dissociation of adsorbed Ru(acac)2(CO)2 into Ru(acac)(CO)2* and acac* on ruthenium(0001) bearing an Si precoverage of 12.6 nm⁻² (1.59 nm² cell, acac: acetylacetonate) was studied in harmonic transition-state theory on RPBE//rev-vdW-DF2 (remark: the layer has a lower arrangement that the search missed; the search may have missed a lower arrangement of the layer; the path may rise further; only an estimate, as no saddle converged; may be too fast, as any rise to the separated fragments isn't counted), where its log10 of the reactive sticking coefficient at 300 °C equals -28.4.
Within harmonic transition-state theory on RPBE//rev-vdW-DF2, the reaction Ru(C6H6)(chd)* → Ru(chd)* + C6H6* on Al-terminated RuAl(100) precovered with 22.3 Ru per nm² (1.61 nm² cell, chd: 1,3-cyclohexadiene) (remark: the saddle has no imaginary mode on a rigid slab; the program warned about an electronic state; the search may have missed a lower arrangement of the layer; an earlier saddle may be higher; may be too fast, as any rise to the separated fragments isn't counted) is found to have a log10 of the reactive sticking coefficient at 300 °C of 0.0.